product complex (PC) of the gas-phase protolysis reaction Ti(CH$_3$CH(CH$_3$)O)4 + HCOOH → Ti(CH$_3$CH(CH$_3$)O)3(HCOO) + CH$_3$CH(CH$_3$)OH, singlet by PBE0-D3(BJ)//ωB97X-D3(BJ) (remark: not checked against measurements) → enthalpy at 298 K with respect to the infinitely separated reactants -68.7 kJ mol⁻¹